Formula, Space group, System, observed, Method, Remark, Result
Mg4RhPd2Ag, R-3m, "+3% biaxial strain in (11-20), no Poisson relaxation", -, SevenNet-0 (machine-learned potential), -, strain energy per atom 17.54 meV/atom; average of the two in-plane principal stresses (tension taken as positive) 5.263 GPa
BeSe, P63/mmc, at 2 GPa, "BeSe (sphalerite, F-43m) at ambient pressure: density 4.315 g/cm³", DFT-HSE06, -, a-axis lattice constant 3.472 Å; c-axis lattice parameter 5.483 Å; ρ 5.105 g/cm^3; mean nearest-neighbor separation 2.428 Å; smallest first-neighbour distance of selenium 2.428 Å; maximum first-shell Se–neighbour separation r_max 2.428 Å
bismuth oxytelluride, I4/mmm, +1% [110] uniaxial strain, -, DFT (LDA), -, calculated bandgap energy 0.00 eV
WTiCrC3, P-6m2, "P-6m2 ordering, 0% unlike pairs", -, DFT-PBEsol, -, density of states within about 0.4 eV of the Fermi energy 0.478 states/eV per atom; spin polarization around the Fermi energy 5.13 %; highest spin moment of any atom 0.076 μ_B; energy relative to the ordered P3m1 structure 4.850 meV/atom
HfNbZr2Ti4As4, Amm2, -, -, DFT-r2SCAN, -, volume 17.2 Å³/atom
CsTlZn2Sb2, P-3m1, -, -, DFT-PBEsol, without LO-TO splitting, maximum zone-center phonon frequency (no LO-TO splitting) 203 cm-1
Mg2SSe, P3m1, -, -, DFT-PBEsol, -, volume 24.3 Å³/atom
Zn5HgSe3Te3, P3m1, at 0.5 GPa, -, DFT-PBEsol, -, electron effective mass 0.05 m₀
Fe2Ga, P-3m1, -, -, DFT-HSE06, -, E_form -0.13 eV atom⁻¹
CrNi6As, P4/mmm, -, -, PBEsol+DMFT, -, largest long-lived d-shell local moment in the paramagnetic state 2.921 μ_B; maximum equal-time d-shell moment 3.334 μ_B
Co3IrGe4, C2/m, -, -, DFT-PBEsol, -, lowest ω_opt(Γ) (< 0 if imaginary) 19.96 cm-1
Co4PdCu, Cm, -, -, MACE-MPA-0 (machine-learned potential), -, lowest ω_opt(Γ) (< 0 if imaginary) 115.0 cm-1